First-principles data

Q: What does r2SCAN+D3(BJ)-ATM+SOC give for the (010) surface of LaPtGeSi (space group P21/m) (13.0 Å film)?
A: The density of states N(E) averaged over approximately E_F ± 0.2 eV is 0.417 states/eV per atom.

Q: What does GGA-PBEsol give for a substitutional bromine impurity at the phosphorus site in tetragonal TaP (space group I4₁md) (on 1 of 18 sublattice sites) (remark: doubtful)?
A: The substitutional energy is 2.79 eV.

Task: estimate the r²SCAN result for the (1 0 0) tetragonal Ba₂MgF₆ surface (space group I4/mmm) (4.0 Å thick layer).
Answer: ionisation energy 8.42 eV

Task: estimate the rVV10 result for the (110) surface of RuCuZn2 (space group Fm-3m) (8.3 Å film).
Answer: calculated band gap 0.00 eV